Compound  Space group  Case  Functional  Remark  Result
YMnF6  C2/c  -  r2SCAN+U  the magnetic order is undecided  net spin moment 0.00 μB/atom
Nb3N4  P-31m, No. 162  -  DFT-r2SCAN  -  net spin moment 0.00 μB/atom
MoFeCsO5  P2_12_12_1, No. 19  -  DFT-HSE06  -  calculated band-gap energy 4.17 eV
AlAgI4(0 0 1)  I-4, No. 82  -  DFT-r2SCAN  -  surface formation energy 0.11 J m⁻²
CoMn3Sc2  P6_3/mmc, No. 194  double counting: fixed, bands: pbesol, kelvin: 600  PBEsol+DMFT at 600 K with a fixed double counting, paramagnetic  -  charge gap of the paramagnetic DMFT solution 0.0 eV; m*/m_band (DMFT) 1.45; linear specific-heat coefficient γ (DMFT, per f.u.) 17.8 mJ/(mol K²); largest screened local moment along one axis from paramagnetic DMFT 0.46 μB; largest instantaneous local magnetic moment along one axis from DMFT 2.07 μB
FeZnP2  P63/mmc  -  DFT-r2SCAN  -  V/N 15.1 Å3/atom
AlZnN  P3, No. 143  -  DFT-r2SCAN  -  density 4.86 g/cm3; decomposition energy (negative if stable) 81 meV/atom; cohesion energy 4.29 eV/atom; density of states at the Fermi energy 0.12 per eV per atom
Mn2SnSiO6  Pna21  -  r2SCAN+U+rVV10  -  density 4.93 g/cm3; decomposition energy (negative if stable) 74 meV/atom
NiTeSe5  Immm, No. 71  -  r2SCAN+rVV10  -  V/N 22.1 Å3/atom
Mn2CuHg  Fm-3m  -  DFT-r2SCAN  -  largest local moment 4.10 μB; saturation magnetization 0.00 T; magnitude of the spin polarisation P at the Fermi energy 0.00 %; magnetic energy difference ΔE = E_other − E_FM (lowest-energy other order) -31 meV per magnetic atom
takedaite (tricalcium diborate)  -  -  DFT-HSE06  -  calculated band-gap energy 6.75 eV
CuAlSn2P4  Pc  -  r2SCAN+rVV10  -  V/N 21.8 Å3/atom